Calculated properties

Task: estimate the r2SCAN meta-GGA result for the Mg-Cu-Ga compound MgCuGa (Pnma, #62).
Answer: unscreened plasma energy of free electrons 5.84 eV, least unscreened plasma energy over polarisations 5.21 eV, lowest plasmon 13.79 eV, plasmonic quality −ε1/ε2 at 633 nm 0.50, sunlight absorbed by an opaque piece 28 % and daylight through a 10 nm film 17 %

Task: estimate the r2SCAN meta-GGA result for Ba2PdO2F2 (I4/mmm).
Answer: unscreened plasma energy of free electrons 2.04 eV, least unscreened plasma energy over polarisations 0.02 eV, lowest plasmon 1.00 eV, interband onset 1.13 eV, width of clear window above plasmon 0.13 eV and sunlight absorbed by an opaque piece 82 %

Task: estimate the r2SCAN meta-GGA result for Nb4GeC2Sb (P-6m2).
Answer: unscreened plasma energy of free electrons 4.68 eV, least unscreened plasma energy over polarisations 4.53 eV, lowest plasmon 20.57 eV, plasmonic quality −ε1/ε2 at 633 nm 0.04, sunlight absorbed by an opaque piece 42 % and daylight through a 10 nm film 24 %

Task: estimate the r2SCAN meta-GGA result for Sc3AlN (Cmmm).
Answer: unscreened plasma energy of free electrons 2.28 eV, least unscreened plasma energy over polarisations 1.66 eV, lowest plasmon 13.86 eV, sunlight absorbed by an opaque piece 52 %, daylight through a 10 nm film 26 % and width of hyperbolic range 0.00 eV

Task: estimate the r2SCAN meta-GGA result for La3RhGa (C2/m).
Answer: unscreened plasma energy of free electrons 2.59 eV, least unscreened plasma energy over polarisations 2.44 eV, lowest plasmon 10.70 eV, plasmonic quality −ε1/ε2 at 633 nm 0.12, sunlight absorbed by an opaque piece 41 % and daylight through a 10 nm film 23 %

Q: What does r2SCAN meta-GGA give for the Rh-Pt-Zn-In compound RhPtZnIn (F-43m, #216)?
A: The unscreened plasma energy of free electrons is 5.77 eV, the lowest plasmon is 13.64 eV, the plasmonic quality −ε1/ε2 at 633 nm is 0.16, the sunlight absorbed by an opaque piece is 42 %, the daylight through a 10 nm film is 36 % and the mean interband ε2 from 800 to 2500 nm is 20.

Task: estimate the r2SCAN meta-GGA result for the Sr-La-Au compound SrLaAu (Cmcm, #63).
Answer: unscreened plasma energy of free electrons 3.09 eV, least unscreened plasma energy over polarisations 2.49 eV, lowest plasmon 9.51 eV, plasmonic quality −ε1/ε2 at 633 nm 0.67, sunlight absorbed by an opaque piece 37 % and daylight through a 10 nm film 37 %

Q: What does r2SCAN meta-GGA give for the lanthanum scandium selenide LaScSe2 (R-3m, #166)?
A: The unscreened plasma energy of free electrons is 4.94 eV, the least unscreened plasma energy over polarisations is 4.75 eV, the lowest plasmon is 11.61 eV, the plasmonic quality −ε1/ε2 at 633 nm is 0.75, the sunlight absorbed by an opaque piece is 42 % and the daylight through a 10 nm film is 75 %.

Q: What does r2SCAN meta-GGA give for the barium palladium platinum arsenide Ba2Pd3PtAs4 (P-4m2, #115)?
A: The unscreened plasma energy of free electrons is 4.15 eV, the least unscreened plasma energy over polarisations is 1.20 eV, the lowest plasmon is 12.68 eV, the plasmonic quality −ε1/ε2 at 633 nm is 0.59, the sunlight absorbed by an opaque piece is 44 % and the daylight through a 10 nm film is 54 %.

Task: estimate the r2SCAN meta-GGA result for the Sc-Ga-Al compound Sc3Ga2Al4 (C2/m, #12).
Answer: unscreened plasma energy of free electrons 4.37 eV, least unscreened plasma energy over polarisations 3.58 eV, lowest plasmon 15.05 eV, plasmonic quality −ε1/ε2 at 633 nm 0.03, sunlight absorbed by an opaque piece 43 % and daylight through a 10 nm film 24 %

Q: What does r2SCAN meta-GGA give for the La-Ir-In compound La5IrIn2 (Pbam, #55)?
A: The unscreened plasma energy of free electrons is 2.04 eV, the least unscreened plasma energy over polarisations is 1.98 eV, the lowest plasmon is 11.65 eV, the plasmonic quality −ε1/ε2 at 633 nm is 0.17, the sunlight absorbed by an opaque piece is 44 % and the daylight through a 10 nm film is 31 %.

Task: estimate the r2SCAN+rVV10 result for Y8SbAs3Te4 (R-3m, #166).
Answer: unscreened plasma energy of free electrons 3.56 eV, least unscreened plasma energy over polarisations 2.89 eV, lowest plasmon 1.49 eV, width of clear window above plasmon 0.00 eV, sunlight absorbed by an opaque piece 61 % and daylight through a 10 nm film 58 %

Task: estimate the r2SCAN meta-GGA result for the Zr-Cu-In compound ZrCu4In (F-43m, #216).
Answer: unscreened plasma energy of free electrons 3.80 eV, lowest plasmon 13.80 eV, plasmonic quality −ε1/ε2 at 633 nm 0.50, sunlight absorbed by an opaque piece 36 %, daylight through a 10 nm film 19 % and mean interband ε2 from 800 to 2500 nm 36

Q: What does r2SCAN meta-GGA give for the titanium zinc selenide Ti6ZnSe2 (P-62m, #189)?
A: The unscreened plasma energy of free electrons is 1.81 eV, the least unscreened plasma energy over polarisations is 1.64 eV, the lowest plasmon is 11.28 eV, the plasmonic quality −ε1/ε2 at 633 nm is 0.23, the sunlight absorbed by an opaque piece is 41 % and the daylight through a 10 nm film is 23 %.

Q: What does r2SCAN meta-GGA give for BaCaMg10 (Pmmm)?
A: The unscreened plasma energy of free electrons is 4.35 eV, the least unscreened plasma energy over polarisations is 3.88 eV, the lowest plasmon is 9.68 eV, the plasmonic quality −ε1/ε2 at 633 nm is 1.1, the sunlight absorbed by an opaque piece is 26 % and the daylight through a 10 nm film is 28 %.

Q: What does r2SCAN+rVV10 give for the tantalum platinum selenide Ta2PtSe6 (C2/m, #12)?
A: The unscreened plasma energy of free electrons is 2.07 eV, the least unscreened plasma energy over polarisations is 0.30 eV, the lowest plasmon is 20.68 eV, the sunlight absorbed by an opaque piece is 64 %, the daylight through a 10 nm film is 44 % and the width of hyperbolic range is 0.32 eV.

Task: estimate the r2SCAN meta-GGA result for the Hf-Ni-Ir compound Hf5Ni2Ir (I4/mcm, #140).
Answer: unscreened plasma energy of free electrons 2.06 eV, least unscreened plasma energy over polarisations 1.58 eV, lowest plasmon 17.90 eV, plasmonic quality −ε1/ε2 at 633 nm 0.02, sunlight absorbed by an opaque piece 41 % and daylight through a 10 nm film 23 %

Task: estimate the r2SCAN meta-GGA result for the Ti-Nb compound TiNb2 (C2/m, #12).
Answer: unscreened plasma energy of free electrons 4.83 eV, least unscreened plasma energy over polarisations 3.75 eV, lowest plasmon 10.85 eV, plasmonic quality −ε1/ε2 at 633 nm 0.34, sunlight absorbed by an opaque piece 32 % and daylight through a 10 nm film 21 %

Task: estimate the r2SCAN meta-GGA result for Sr2Pt4GeAs3 (P-4m2, #115).
Answer: unscreened plasma energy of free electrons 4.27 eV, least unscreened plasma energy over polarisations 2.90 eV, lowest plasmon 14.88 eV, plasmonic quality −ε1/ε2 at 633 nm 0.35, sunlight absorbed by an opaque piece 43 % and daylight through a 10 nm film 40 %

Q: What does r2SCAN meta-GGA give for the manganese indium gallium carbide Mn4InGaC2 (P-6m2, #187)?
A: The unscreened plasma energy of free electrons is 2.36 eV, the least unscreened plasma energy over polarisations is 1.58 eV, the lowest plasmon is 12.57 eV, the sunlight absorbed by an opaque piece is 46 %, the daylight through a 10 nm film is 19 % and the width of hyperbolic range is 0.00 eV.

Q: What does r2SCAN meta-GGA give for the Co-Ni-Cu compound CoNi6Cu2 (P-6m2, #187)?
A: The unscreened plasma energy of free electrons is 6.38 eV, the least unscreened plasma energy over polarisations is 5.06 eV, the plasmonic quality −ε1/ε2 at 633 nm is 0.61, the sunlight absorbed by an opaque piece is 28 %, the daylight through a 10 nm film is 20 % and the width of hyperbolic range is 0.00 eV.

Task: estimate the r2SCAN meta-GGA result for the Sc-Ni-Ir compound ScNiIr2 (P4/mmm, #123).
Answer: unscreened plasma energy of free electrons 5.96 eV, least unscreened plasma energy over polarisations 5.06 eV, lowest plasmon 13.06 eV, plasmonic quality −ε1/ε2 at 633 nm 0.29, sunlight absorbed by an opaque piece 33 % and daylight through a 10 nm film 17 %

Task: estimate the r2SCAN meta-GGA result for TaPd4Cu3 (I4/mmm).
Answer: unscreened plasma energy of free electrons 3.70 eV, least unscreened plasma energy over polarisations 3.46 eV, sunlight absorbed by an opaque piece 40 %, daylight through a 10 nm film 12 %, width of hyperbolic range 0.00 eV and mean interband ε2 from 800 to 2500 nm 29

Q: What does r2SCAN meta-GGA give for the Ta-Nb compound Ta2Nb (I4/mmm, #139)?
A: The unscreened plasma energy of free electrons is 8.30 eV, the least unscreened plasma energy over polarisations is 7.71 eV, the lowest plasmon is 13.78 eV, the plasmonic quality −ε1/ε2 at 633 nm is 0.38, the sunlight absorbed by an opaque piece is 32 % and the daylight through a 10 nm film is 37 %.